Q: What does r²SCAN ΔSCF on r²SCAN+rVV10 geometries give for a C atom (in CH3In; bonded to 3 H and In) of reacted InMe3 (split into CH3In (on Ta) and 2 × CH3 (on Ta)) on bare Ta(110) (coverage 0.81 per nm²) (remark: not checked against measurements; other products may be lower)?
A: The initial-state part of the C 1s shift (relative to C bonded to 3 H and In in gaseous InMe3, after adding the adsorbate-free surface's work function) is 1.17 eV.

Q: What does r²SCAN ΔSCF on r²SCAN+rVV10 geometries give for a C atom (in a molecule with no bond to the surface; bonded to 3 C) of intact adsorbed benzaldehyde on ruthenium (0001) bearing a complete H adlayer in the fcc positions (surface coverage 0.99 nm⁻²) (remark: not checked against measurements)?
A: The initial-state part of the C 1s shift (relative to C bonded to 3 C in gaseous benzaldehyde, after adding the adsorbate-free surface's work function) is 0.31 eV.

Task: estimate the r²SCAN ΔSCF on r²SCAN+rVV10 geometries result for a C atom (bonded to 3 H and O) of intact adsorbed MeOH on bare Cu2O(111) (coverage 0.81 per nm²) (remark: not checked against measurements; another termination may be more stable; the surface is metastable, as it has a lower form; includes a rearrangement of the slab).
Answer: initial-state part of the C 1s shift (relative to C bonded to 3 H and O in gaseous MeOH) 1.44 eV

Q: What does r²SCAN ΔSCF on r²SCAN+rVV10 geometries give for a C atom (in C6H18N3Si; bonded to 3 H and N; C-N 1.45 Å) of reacted SiH(NMe2)3 (split into C6H18N3Si (on Pt) and H (on Pt)) on clean Pt(111) (surface coverage 0.94 nm⁻²) (remark: not checked against measurements; other products may be lower)?
A: The initial-state part of the C 1s shift (relative to C bonded to 3 H and N in gaseous SiH(NMe2)3, after adding the adsorbate-free surface's work function) is 1.73 eV.

Task: estimate the r²SCAN ΔSCF on r²SCAN+rVV10 geometries result for a C atom (bonded to H and 2 C; one of 4 alike) of intact adsorbed MgCp2 on bare RuAl(110) (coverage 1.00 per nm²) (remark: not checked against measurements; partly dissociated, with a bond stretched by over 18%; at best metastable, as a reacted form is lower).
Answer: initial-state part of the C 1s shift (relative to C bonded to H, 2 C and Mg in gaseous MgCp2, after adding the adsorbate-free surface's work function) 1.24 eV

Q: What does r²SCAN ΔSCF on r²SCAN+rVV10 geometries give for a C atom (in C2H5Zn; bonded to 3 H and C) of the adsorbed product of the step N-H* + ZnEt2 → N-ZnEt* + C2H6 on TiN(111) with a full NH adlayer extending the nitrogen sublattice (surface coverage 1.08 nm⁻²) (remark: not checked against measurements; an idealized termination; the product may have lower forms)?
A: The initial-state part of the C 1s shift (relative to C bonded to 3 H and C in gaseous ZnEt2, after adding the adsorbate-free surface's work function) is -0.64 eV.

Task: estimate the r²SCAN ΔSCF on r²SCAN+rVV10 geometries result for a C atom (bonded to 3 H and C) of intact adsorbed EtI on clean Co(0001) (surface coverage 1.19 nm⁻²) (remark: not checked against measurements; at best metastable, as a reacted form is lower).
Answer: initial-state part of the C 1s shift (relative to C bonded to 3 H and C in gaseous EtI, after adding the adsorbate-free surface's work function) 1.10 eV

Task: estimate the r²SCAN ΔSCF on r²SCAN+rVV10 geometries result for a C atom (in C3H8AlO2; bonded to 3 H and C; one of 2 alike) of the adsorbed product of the step O-AlMe(OiPr)* + H2O → O-Al(OH)(OiPr)* + CH4 (earlier: AlMe2(OiPr) monomer binds at O-H and loses Me as CH4) on hydroxyl-covered hexagonal La₂O₃(0001) bearing 10.0 OH groups per square nanometer (surface coverage 0.83 nm⁻²) (remark: not checked against measurements; one of several forms of this termination; the surface is metastable, as it has a lower form; the product may have lower forms).
Answer: initial-state part of the C 1s shift (relative to C bonded to 3 H and C in gaseous AlMe2(OiPr)) -0.36 eV